crystal  space group  case  theory  remark  result
thermal ALD of Mo on Mo(111) from MoCl4, then CH3OH  -  doses: 10 Pa for 2 s then 100 Pa for 10 s, with 5 s purges  a mean-field microkinetic model on rev-vdW-DF2 (worse than guessing on published processes)  this model missed its lab check; saturation is unsure, as dense layers rebuild the surface; no growth of Mo, with solid C favoured; that may be false, as this functional puts deposition too far uphill  net Mo growth per cycle (400 °C) 0.015 atoms/nm²
amorphous GeSe2  -  reaction Se-Se + HBr → Se-Br + H-Se of one molecule with one Se-Se bond, at one 2.34 Å bond picked for a low transition state and for a low product, with the attacked Se bonded to 1 Se and 1 Ge, and the leaving Se to 1 Se and 1 Ge at an angle of 101° to the bond  r2SCAN+rVV10  barely checked against measurements; a learned potential made the glass; other bonds change too; probably about 0.2 eV too low, to judge by coupled cluster on molecules; the highest of 2 saddles  activation barrier (from the molecule's lowest state beside the bond) 1.13 eV
diamond cubic Si  Fd-3m  Se_Si–S_Si, overall spin moment 1 μB when the defect charge is +1, 0 μB when it is 0  HISS  depends on the cell's size; such barriers missed their lab check, and real ones can be far lower  Marcus capture barrier (electron capture at charge +1) 0.18 eV
substitutional N on an O site near the amorphous SiO2/amorphous InGaZnO4 interface  -  at a depth of 3.0 Å in amorphous InGaZnO4 from interface 1  HSE06  one site in one model; a metastable level; the glass itself may hold the carrier; includes a wider rearrangement of the stack; an unsure charge correction; its depth differs with its charge; this method missed its lab check  transition level above valence band of amorphous InGaZnO4 (+7/+6) 1.74 eV; transition level above valence band of amorphous InGaZnO4 (+3/+2) 2.58 eV
Ga on Si's site near the interface of pseudomorphic Si0.75Ge0.25 on Si(001)  -  2.1 Å into the Si0.75Ge0.25 from interface 1, at a site bonded to 4 Si  HSE06  one site in one model  net spin moment (charge state -1) 0.00 μB; length of the Ga atom's shortest bond, to Si (charge state -1) 2.383 Å; intrinsic atomic orbital (IAO) charge of the Ga atom (charge state -1) -0.26 e
methyl alcohol adsorbed on an uncovered silver (111) surface  -  molecular adsorbate, areal density 0.87 nm⁻²  rev-vdW-DF2  the same calculation in r2SCAN+rVV10 missed its lab check  adsorption energy (negative if bound) -0.35 eV
cubic gallium arsenide (GaAs)  F-43m  Bi-on-As substitution at the Ga-core perfect 60° dislocation, Burgers vector 1/2⟨110⟩, line along ⟨110⟩, glide plane (111), core structure: glide set, with a 5/7 ring and a single period, one defect per 16.0 Å of line  r2SCAN  -  distance from Bi to its nearest atom (in the bulk, charge 0) 2.64 Å; Löwdin charge of Bi (in the bulk, charge 0) 0.20 e; relaxation volume (in the bulk, charge 0) 15.7 Å³
cubic Ir  Fm-3m  random substitution of iridium by tantalum, 2.9 defects per 100 lattice sites  PBEsol  -  shortest distance from Ta to the nearest Ta 2.88 Å; shortest distance from Ta to the nearest Ir 2.63 Å; shortest distance from Ir to the nearest Ir 2.65 Å
amorphous indium gallium zinc oxide with an atomic ratio of In:Ga:Zn = 5:1:6  -  In atom (bonded to 5 O; 3.45 Å from the defect) at an O vacancy (charge 0; the missing O was bonded to 3 In; nearest metals In at 1.5 Å, In at 2.2 Å, In at 2.6 Å, In at 3.5 Å and Zn at 3.5 Å)  LAK on r2SCAN geometries  such values missed their lab check, which had only other elements; a learned potential made the glass; includes a lasting rearrangement of the glass  quadrupole coupling C_Q of ¹¹⁵In -116 MHz
interfacial O-vacancy–NH complex at the amorphous Al2O3/β-Ga2O3(-201) interface  -  1.1 Å into β-Ga2O3 from interface 1  HSE06  one site in one model; not checked against measurements  passivation reaction energy (negative if exothermic) exchanging atoms with N2 molecules and H2 molecules (Fermi level at mid-gap of β-Ga2O3) -1.09 eV; passivation reaction energy (negative if exothermic) from NH3, releasing H2 (Fermi level at mid-gap of β-Ga2O3) 0.03 eV
the aqueous cleavage of the Si-Si bond of SiH3-SiH3 (a cluster model of silicon) by F⁻  -  2 further explicit waters, etchant at 1 mol/L, associative path  LC-ωPBE-D3(BJ)/SMD//B3LYP-D4  this method missed its lab check; no saddle was found, so a constrained structure stands in for it; in ωB97M-V/SMD it lies below a neighboring minimum, so is no barrier from that side  Gibbs energy of the second transition state relative to the separated reactants (Si-Si breaks, 25 °C) 89.2 kJ/mol
non-crystalline Ga-Zn oxide of metal composition Ga:Zn = 2:1  -  nearest metal to an H on metal at an O vacancy holding two H (charge 0)  r2SCAN  such values missed their lab check; a learned potential made the glass  size of the quadrupole coupling C_Q of ⁷¹Ga (mean over 15 sites where that is Ga) 19.8 MHz; size of the quadrupole coupling C_Q of ⁷¹Ga (lowest of 15 sites where that is Ga) 7.3 MHz; size of the quadrupole coupling C_Q of ⁷¹Ga (highest of 15 sites where that is Ga) 34.5 MHz; scatter (1σ) of the size of the quadrupole coupling C_Q of ⁷¹Ga (over 15 sites where that is Ga) 6.8 MHz